Computed values

At the r2SCAN meta-GGA level, an In atom (bonded to 6 O; 3.21 Å from the defect) at interstitial H (charge +1; as a hydroxyl; nearest metals In at 2.4 Å, In at 2.6 Å, Zn at 2.8 Å, Zn at 2.8 Å and Ga at 2.8 Å) in a-InGaZnO4 obtained at a quenching rate of 270 K ps⁻¹ (remark: not checked against measurements; a learned potential made the glass; without the cell's charged background, about 0.2 eV higher per unit of positive charge; with the core hole its sign may differ) shows an initial-state In 1s binding-energy shift (relative to its element's mean in the defect-free film) of 0.11 eV and an initial-state In 1s binding-energy shift (relative to the same atom without the defect) of 0.18 eV.
At the r2SCAN meta-GGA level, an In atom (bonded to 6 O; 3.95 Å from the defect) at an O vacancy holding two H (charge 0; as two H on metals; the missing O was bonded to 3 In and 1 Ga; nearest metals Ga at 1.9 Å, In at 2.3 Å, In at 2.3 Å, In at 2.4 Å and In at 3.5 Å) in amorphous 5:1:3 indium-gallium-zinc oxide (remark: not checked against measurements; a learned potential made the glass; with the core hole its sign may differ) shows an initial-state In 1s binding-energy shift (relative to its element's mean in the defect-free film) of 0.22 eV and an initial-state In 1s binding-energy shift (relative to the same atom without the defect) of 0.32 eV.
According to r2SCAN meta-GGA, an In atom (bonded to 6 O; 3.08 Å from the defect) at interstitial H (charge -1; as H on metal; nearest metals In at 1.8 Å, Ga at 2.2 Å, Zn at 2.3 Å, In at 3.1 Å and In at 3.3 Å) in amorphous In-Ga-Zn oxide (In:Ga:Zn = 3:1:2) (remark: not checked against measurements; a learned potential made the glass; usually not the lowest form at this charge; without the cell's charged background, about 0.2 eV higher per unit of positive charge; with the core hole its sign may differ) has an initial-state In 1s binding-energy shift (relative to its element's mean in the defect-free film) of -0.05 eV and an initial-state In 1s binding-energy shift (relative to the same atom without the defect) of 0.02 eV.
At the r2SCAN meta-GGA level, an In atom (bonded to 6 O; to 5 O without the defect; 3.69 Å from the defect) at interstitial H (charge +1; as a hydroxyl; nearest metals Zn at 2.4 Å, In at 2.6 Å, Zn at 2.6 Å, Ga at 2.7 Å and In at 2.8 Å) in amorphous 2:1:1 indium-gallium-zinc oxide (remark: not checked against measurements; a learned potential made the glass; includes a lasting rearrangement of the glass; without the cell's charged background, about 0.2 eV higher per unit of positive charge; with the core hole its sign may differ) shows an initial-state In 1s binding-energy shift (relative to its element's mean in the defect-free film) of -0.11 eV and an initial-state In 1s binding-energy shift (relative to the same atom without the defect) of -0.16 eV.
At the r2SCAN meta-GGA level, an In atom (bonded to 6 O; 2.69 Å from the defect) at interstitial H (charge -1; as a hydroxyl; nearest metals In at 2.6 Å, In at 2.7 Å, In at 2.8 Å, In at 2.9 Å and In at 3.1 Å) in amorphous In-Ga oxide (In:Ga = 3:1) (remark: not checked against measurements; a learned potential made the glass; it may ionize in a larger cell; metals trap two of the electrons, and in HSE06 such forms are almost never as stable as charge +1; without the cell's charged background, about 0.2 eV higher per unit of positive charge; with the core hole its sign may differ) shows an initial-state In 1s binding-energy shift (relative to its element's mean in the defect-free film) of -0.06 eV and an initial-state In 1s binding-energy shift (relative to the same atom without the defect) of 0.08 eV.
According to r2SCAN meta-GGA, an In atom (bonded to 4 O and 1 H; to 4 O without the defect; 1.87 Å from the defect) at an O vacancy holding two H (charge +2; as one H on metal and a hydroxyl; the missing O was bonded to 2 In and 1 Ga; nearest metals Ga at 1.7 Å, In at 2.1 Å, Zn at 3.2 Å, In at 3.3 Å and Zn at 3.4 Å) in amorphous 5:1:6 indium-gallium-zinc oxide (remark: not checked against measurements; a learned potential made the glass; without the cell's charged background, about 0.2 eV higher per unit of positive charge; with the core hole its sign may differ) has an initial-state In 1s binding-energy shift (relative to its element's mean in the defect-free film) of 0.56 eV and an initial-state In 1s binding-energy shift (relative to the same atom without the defect) of 0.58 eV.
At the r2SCAN meta-GGA level, an In atom (bonded to 5 O and 1 H; to 6 O without the defect; 2.03 Å from the defect) at an O vacancy holding one H (charge +1; as H on metal; the missing O was bonded to 1 In and 2 Ga; nearest metals Ga at 1.7 Å, In at 2.0 Å, Ga at 2.8 Å, Ga at 2.9 Å and Ga at 3.3 Å) in amorphous In-Ga-Zn oxide (In:Ga:Zn = 2:3:1) (remark: not checked against measurements; a learned potential made the glass; without the cell's charged background, about 0.2 eV higher per unit of positive charge; with the core hole its sign may differ) shows an initial-state In 1s binding-energy shift (relative to its element's mean in the defect-free film) of 0.70 eV and an initial-state In 1s binding-energy shift (relative to the same atom without the defect) of 0.43 eV.
According to r2SCAN meta-GGA, an In atom (bonded to 6 O; 3.98 Å from the defect) at interstitial H (charge -1; as a hydroxyl; nearest metals Zn at 2.4 Å, Zn at 2.4 Å, Ga at 3.1 Å, In at 3.4 Å and Ga at 3.4 Å) in amorphous 1:1:4 indium-gallium-zinc oxide (remark: not checked against measurements; a learned potential made the glass; metals trap two of the electrons, and in HSE06 such forms are almost never as stable as charge +1; without the cell's charged background, about 0.2 eV higher per unit of positive charge; with the core hole its sign may differ) has an initial-state In 1s binding-energy shift (relative to its element's mean in the defect-free film) of -0.09 eV and an initial-state In 1s binding-energy shift (relative to the same atom without the defect) of -0.18 eV.
At the r2SCAN meta-GGA level, an In atom (bonded to 5 O; 3.58 Å from the defect) at an O vacancy holding one H (charge +1; as H on metal; the missing O was bonded to 3 In; nearest metals In at 2.0 Å, In at 2.2 Å, In at 2.5 Å, In at 3.2 Å and In at 3.7 Å) in In2O3 with an amorphous structure (remark: not checked against measurements; a learned potential made the glass; without the cell's charged background, about 0.2 eV higher per unit of positive charge; with the core hole its sign may differ) shows an initial-state In 1s binding-energy shift (relative to its element's mean in the defect-free film) of -0.05 eV and an initial-state In 1s binding-energy shift (relative to the same atom without the defect) of -0.13 eV.
At the r2SCAN meta-GGA level, an In atom (bonded to 6 O; 2.98 Å from the defect) at interstitial H (charge +1; as a hydroxyl; nearest metals Zn at 2.4 Å, Zn at 2.6 Å, In at 2.6 Å, In at 2.8 Å and In at 3.0 Å) in amorphous In-Zn oxide (In:Zn = 1:1) (remark: not checked against measurements; a learned potential made the glass; without the cell's charged background, about 0.2 eV higher per unit of positive charge; with the core hole its sign may differ) shows an initial-state In 1s binding-energy shift (relative to its element's mean in the defect-free film) of 0.22 eV and an initial-state In 1s binding-energy shift (relative to the same atom without the defect) of 0.20 eV.
According to r2SCAN meta-GGA, an In atom (bonded to 5 O; 3.66 Å from the defect) at interstitial H (charge -1; as a hydroxyl; nearest metals In at 2.4 Å, Zn at 2.5 Å, Zn at 2.6 Å, Zn at 2.8 Å and Zn at 2.9 Å) in amorphous In-Zn-O with In:Zn = 1:3 (remark: not checked against measurements; a learned potential made the glass; it may ionize in a larger cell; metals trap two of the electrons, and in HSE06 such forms are almost never as stable as charge +1; includes a lasting rearrangement of the glass; without the cell's charged background, about 0.2 eV higher per unit of positive charge; with the core hole its sign may differ) has an initial-state In 1s binding-energy shift (relative to its element's mean in the defect-free film) of 0.06 eV and an initial-state In 1s binding-energy shift (relative to the same atom without the defect) of 0.09 eV.
At the r2SCAN meta-GGA level, an In atom (bonded to 5 O; 3.76 Å from the defect) at an O vacancy (charge 0; the missing O was bonded to 1 In and 2 Ga; nearest metals Ga at 1.4 Å, Ga at 1.6 Å, In at 2.6 Å, In at 3.8 Å and In at 3.9 Å) in amorphous In-Ga-O with In:Ga = 1:1 (remark: not checked against measurements; a learned potential made the glass; with the core hole its sign may differ) shows an initial-state In 1s binding-energy shift (relative to its element's mean in the defect-free film) of -0.22 eV and an initial-state In 1s binding-energy shift (relative to the same atom without the defect) of -0.19 eV.
According to r2SCAN meta-GGA, an In atom (bonded to 6 O; 3.48 Å from the defect) at an O vacancy holding one H (charge +1; as H on metal; the missing O was bonded to 4 In; nearest metals In at 2.1 Å, In at 2.2 Å, In at 2.6 Å, In at 3.0 Å and In at 3.5 Å) in amorphous In-Zn-O with In:Zn = 2:1 (remark: not checked against measurements; a learned potential made the glass; without the cell's charged background, about 0.2 eV higher per unit of positive charge; with the core hole its sign may differ) has an initial-state In 1s binding-energy shift (relative to its element's mean in the defect-free film) of 0.06 eV and an initial-state In 1s binding-energy shift (relative to the same atom without the defect) of 0.05 eV.